## elemental iodine in P2/c, monoclinic
r2SCAN+D3(BJ) results
calculated maximum bandgap in the neighbourhood of the Fermi energy: 0.892 eV
calculated energy gap between occupied and unoccupied states: 0.892 eV
experiment: I (phase not stated): band gap = 1.3 eV (approximate)

## AgGaSeSO8 in Cm, monoclinic
DFT (r2SCAN) results
remark: doubtful
hole effective mass mh* harmonically averaged over directions: 4.063 m0

## ZrTi3Fe4 in P4/mmm, neutral Zr-on-Ti antisite (site 2 of 3), 32-atom cell
DFT (r2SCAN) results
remark: doubtful
mean density of states in a window of roughly ±0.4 eV centred on EF: 0.415 states/eV per atom

## Al4NP3 in R3m, rhombohedral
DFT-LDA results
remark: doubtful: it includes the strain energy of another functional's geometry
enthalpy of formation: -0.63 eV/atom

## AgCrTiS4 in I212121, orthorhombic
DFT (PBEsol) results
a: 7.126 Å
cell parameter along the b axis: 7.224 Å
lattice parameter c: 10.01 Å

## Ca3ZrPd4 in P4/mmm
r2SCAN+SOC results
mean density of states in a window of roughly ±0.4 eV centred on EF: 0.467 states/eV per atom

## Na2ZnSiSe4 in I-4, tetragonal, (100) surface, film thickness 13.3 Å
DFT (r2SCAN) results
E_vac − E_VBM: 6.01 eV

## wolframite-type gallium orthotantalate in P2/c, monoclinic
HISS+SOC results
electron effective mass: 0.86 m0

## gupeiite (triiron silicide), manganese dopant on an iron site (Mn_Fe) (next to 4 Fe and 4 Si), doped with 8.33% manganese
DFT (PBEsol) results
remark: doubtful
a: 5.522 Å
avg. dopant–NN distance (8 neighbors): 2.401 Å
ΔV_atom/V_atom: -0.396 %

## ScMoO4F in C2/m, monoclinic, (001) surface, film thickness 14.8 Å
DFT (r2SCAN) results
E_vac − E_VBM: 9.29 eV

## Hf4AlC2Se in P-6m2, hexagonal, sulfur dopant on a selenium site (S_Se), site fraction 1/4
r2SCAN+SOC results
mean density of states in a window of roughly ±0.4 eV centred on EF: 0.231 states/eV per atom

## cubic pyrochlore calcium pyroniobate, yttrium dopant on a calcium site (Y_Ca), site fraction 1/8
DFT (PBEsol) results
remark: doubtful: the moment doesn't fit the electron count, so bands are partly filled on this k-mesh
calculated maximum bandgap in the neighbourhood of the Fermi energy: 1.991 eV
calculated energy gap between occupied and unoccupied states: 0.000 eV
experiment: undoped Ca2Nb2O7 (phase not stated): band gap = 4.3 eV (powder)

## Sr2Au3Ga6 in P31m, trigonal, neutral gallium-site vacancy (V_Ga) (3-fold site), 33-atom supercell, elemental reference states
DFT (r2SCAN) results
defect formation enthalpy ΔHf: 1.13 eV

## In4Ga2PAs5 in Pm, monoclinic
hybrid DFT (HSE06) results
calculated maximum bandgap in the neighbourhood of the Fermi energy: 0.719 eV
calculated energy gap between occupied and unoccupied states: 0.719 eV

## RuNi7 in Fm-3m, Mn substituting for Ru, 1 in 4
DFT (r2SCAN) results
a: 7.069 Å
avg. dopant–NN distance (12 neighbors): 2.495 Å
ΔV_atom/V_atom: -0.617 %

## LaNiGe in P4/nmm, tetragonal, (100) surface, film thickness 10.5 Å
MACE-MPA-0 (machine-learned potential) results
surface energy σ: 0.88 J/m²

## Tl2Sn2S3 in C2/c, monoclinic, germanium dopant on a tin site (Ge_Sn), site fraction 1/8
DFT-LDA results
calculated maximum bandgap in the neighbourhood of the Fermi energy: 0.674 eV
calculated energy gap between occupied and unoccupied states: 0.674 eV

## Pd7Ge in Fm-3m, Sn substituting for Ge, 1 in 4
DFT (PBEsol) results
mean density of states in a window of roughly ±0.4 eV centred on EF: 1.117 states/eV per atom

## Cd3ZnSTe3 in Amm2, orthorhombic, neutral tellurium-on-sulfur antisite (Te_S), 32-atom supercell, elemental reference states
DFT (r2SCAN) results
defect formation enthalpy ΔHf: 0.03 eV

## Au9AgIn2 in P4/mmm, tetragonal, palladium dopant on a gold site (Pd_Au) (site 2 of 4), site fraction 1/18
WC results
remark: doubtful: it includes the strain energy of another functional's geometry
substitution energy: -0.67 eV

## Ruddlesden-Popper Ba2ZrO4 in I4/mmm, (100) surface, 6.3 Å film
hybrid DFT (HSE06) results
electron affinity χ: 1.08 eV

## MgNi2Si2 in I4/mmm, tetragonal, indium dopant on a silicon site (In_Si), site fraction 1/10
optB88-vdW results
mean density of states in a window of roughly ±0.4 eV centred on EF: 0.485 states/eV per atom

## Al4HfZr2C6 in R-3m, (10-11) surface, 8.6 Å film
DFT (PBEsol) results
work function φ: 4.03 eV

## BaSn2Te3 in C2/c, monoclinic
PET-OMat-S (machine-learned potential) results
bulk modulus B: 25 GPa